DFT results

With r2SCAN+rVV10, we obtain for amorphous B62Al33Zr5 oxide (remark: a learned potential made the glass) a volumetric mass density of 2.452 g cm⁻³, a Young's modulus E of 62.6 GPa, an avg. CN of cations of 3.73, a mean nearest-neighbour bond distance of 1.617 angstrom and a formation energy E_f of -2.79 eV per atom.

With r2SCAN with HSE06's shift, we obtain for amorphous Si14S44Se42 (remark: a learned potential made the glass) a refractive index at 1550 nm of 2.155.

With r2SCAN with HSE06's shift, we obtain for amorphous Hf64Zr36 oxide (remark: a learned potential made the glass) a theoretical E_g (Tauc) of 5.23 eV and a refractive index at 633 nm of 2.126.

Calculations on non-crystalline Si₀.₇₈Y₀.₂₂O₁.₁₁N₀.₅₂ with r2SCAN (remark: a learned potential made the glass) yield an energy of formation of -2.427 eV per atom.

With r2SCAN+rVV10, we obtain for non-crystalline SnO₂-GeO₂-ZnO (molar ratio 80:14:6) (remark: a learned potential made the glass) a volumetric mass density of 6.143 g cm⁻³, a Young's modulus E of 116 GPa, an avg. CN of cations of 5.68, a mean nearest-neighbour bond distance of 2.039 angstrom and a formation energy E_f of -1.72 eV per atom.

Calculations on amorphous Al40Si40Ca20 oxide with r2SCAN with HSE06's shift (remark: a learned potential made the glass) yield a theoretical E_g (Tauc) of 6.32 eV and a refractive index at 633 nm of 1.586.

Calculations on amorphous Ta45Hf33Al22 oxide with r2SCAN+rVV10 (remark: a learned potential made the glass) yield a volumetric mass density of 7.434 g cm⁻³, a Young's modulus E of 102 GPa, an avg. CN of cations of 5.60, a mean nearest-neighbour bond distance of 1.985 angstrom and a formation energy E_f of -3.26 eV per atom.

Calculations on non-crystalline Se₅₅Te₂₃Ge₂₂ with r2SCAN+rVV10 (remark: a learned potential made the glass) yield a volumetric mass density of 4.565 g cm⁻³, a Young's modulus E of 15.2 GPa, an average number of nearest neighbors per atom of 2.48, a mean nearest-neighbour bond distance of 2.464 angstrom and a formation energy E_f of -0.102 eV per atom.